DFT results

InGaZnO4 (amorphous, low density, 4.75 g/cm³), In atom (bonded to 5 O and 1 H; to 6 O without the defect; 2.28 Å from the defect) at an O vacancy holding one H (charge +1; as H on metal; the missing O was bonded to 2 In and 1 Ga; nearest metals Ga at 1.8 Å, In at 2.3 Å, In at 2.4 Å, Ga at 3.3 Å and Zn at 3.4 Å)
functional: r2SCAN meta-GGA
remark: not checked against measurements; a learned potential made the glass; without the cell's charged background, about 0.2 eV higher per unit of positive charge; with the core hole its sign may differ
initial-state In 1s binding-energy shift (relative to its element's mean in the defect-free film): 0.65 eV
initial-state In 1s binding-energy shift (relative to the same atom without the defect): 0.70 eV